Computed values

H-terminated Si(111), reaction GeH3SiH3(g) + H* → SiH3* + GeH4(g) (exchange with a surface group; the molecule's Si atom gives one of its own H atoms to the leaving group, and takes the surface's) at a surface Si atom, 1.15 nm² cell by HSE06-D3(BJ)//r²SCAN+rVV10 (remark: its k-points omit Γ, so the gap may be too wide) -> slab LUMO energy relative to vacuum after the reaction step (any gaseous product removed) -3.55 eV
Ge(100)-(2×1), with one OH and one H on each dimer, and every OH on the same side of the row, etch step (*Ge)2(*GeH)Ge(OH) + HF(g) + H2O(g) → (*Ge)2GeF(OH) + *GeH2 + H2O(g) (HF breaking the Ge-Ge dimer bond, with H2O as the proton's relay), at the Ge that starts bonded to O at 1.80, Ge at 2.44, Ge at 2.45 and Ge at 2.51 Å, whose 2.51 Å bond breaks, 1.28 nm² cell by r²SCAN+rVV10 (remark: its k-points omit Γ, so the gap may be too wide) -> lowest unoccupied energy level of the slab relative to vacuum after the reaction step and removal of any gaseous product -3.64 eV
α-cristobalite SiO₂(101) with a single-silanol surface concentration of 4.9 × 10¹⁴ cm⁻², reaction Y-O-H* + ZrCl4 → Y-O-ZrCl3* + HCl (next cycle's ligand exchange; following O-H* + YCp3 → O-Y(C5H5)2* + CpH and then O-Y(C5H5)2* + H2O → O-Y(C5H5)(OH)* + CpH and then O-Y(C5H5)(OH)* + H2O → O-Y(OH)2* + CpH; the grafted Y is bonded to three O and one OH of the surface), 1.63 nm² cell by HSE06-D3(BJ)//r²SCAN+rVV10 (remark: a surface group had already gained or lost an atom, unlike in the equation; the starting fragment isn't quite the equation's) -> slab LUMO energy relative to vacuum after the reaction step (any gaseous product removed) -2.46 eV
GaP(110), otherwise clean, reaction Cl* + H* → HCl(g) (recombinative desorption) at two bonded surface atoms (Ga-Cl and P-H), 1.25 nm² cell by HSE06-D3(BJ)//r²SCAN+rVV10 (remark: its k-points omit Γ, so the gap may be too wide) -> slab LUMO energy relative to vacuum after the reaction step (any gaseous product removed) -3.69 eV
Si0.5Ge0.5(100)-(2×1), with one H on each dimer atom, etch step (*Ge)(*Si)GeF2 + HF(g) + H2O(g) → (*Ge)GeF3 + *SiH + H2O(g) (HF breaking the Ge-Si back bond, with H2O as the proton's relay; once the site has reacted with 1 HF), at the Ge that starts bonded to F at 1.75, F at 1.77, Si at 2.39 and Ge at 2.43 Å, whose 2.39 Å bond breaks, 1.22 nm² cell by r²SCAN+rVV10 (remark: its k-points omit Γ, so the gap may be too wide; one random arrangement of the alloy) -> lowest unoccupied energy level of the slab relative to vacuum after the reaction step and removal of any gaseous product -3.86 eV
hydroxylated α-Al₂O₃(0001), with 15.3 bridging OH per nm², reaction O-Si(OEt)3* + H2O → O-Si(OH)(OEt)2* + EtOH (co-reactant's ligand exchange; following O-H* + Si(OEt)4 → O-Si(OEt)3* + EtOH; the grafted Si is bonded to one O of the surface), 1.37 nm² cell by HSE06-D3(BJ)//r²SCAN+rVV10 -> slab LUMO energy relative to vacuum after the reaction step (any gaseous product removed) -0.70 eV